We ran DFT-LDA on monoclinic Sn3WTe2S2Se4 in Pm (at the lattice parameters of Mo3WTe2S2Se4) and found that its density of states within about 0.4 eV of the Fermi level is 0.426 states/eV per atom. When rhombohedral ordered LaAl0.5In0.5O3 in R-3 is calculated with HSE06 hybrid DFT, the calculated band gap is 5.93 eV. We ran r2SCAN meta-GGA on tetragonal K3Tl2AuO2Te in P-4m2 and found that its volume is 29.1 Å³/atom. We ran SCAN on orthorhombic NiPt3Se4 in Fmmm and found that its density of states within about 0.2 eV of the Fermi level is 0.227 states/eV per atom.